DFT results

1. Si(Hf) substitutional point defect at the 180° domain wall with (010) wall plane in FE orthorhombic Pca2_1 HfO2, with the tetragonal pattern reversed and the polar layers in register, which is locally Pbca, at -2% biaxial strain across the polar axis, charge 0, defect at (0, 0, 0) of the non-polar parent's cell, one defect per 52 Å² of wall: r2SCAN on r2SCAN+rVV10 geometries (remark: not checked against measurements) binding energy of the defect to the domain wall, positive for attraction 0.015 eV, absolute domain-to-domain energy difference of the defect 0.000 eV